Computed values

formula	case	theory	remark	net Bader charge on the molecule [e]	guest molecule bond length [Å]	largest atomic displacement u_max (glass atoms only) [Å]	glass-network distortion energy ΔE_dist [eV]
Si-rich a-SiN:H with 13 at.% H (Si₅₂N₅₆H₁₆ model)	one H2 molecule, energetically preferred site in one glass model, centered 2.18 Å from the nearest atom of the unperturbed network, closest approach H–H at 2.05 Å, guest at rest	r2SCAN+rVV10	the glass is a bond-switching model	-0.01	0.748	0.04	0.00
amorphous phase of GeS₂	one HF molecule, transition state with closest guest–host pair H···S at 2.70 Å, in one cell's bottleneck centred 3.3 Å from the nearest atom of the glass without the guest	r2SCAN+rVV10	a learned potential made the glass	-0.04	0.936	0.08	0.01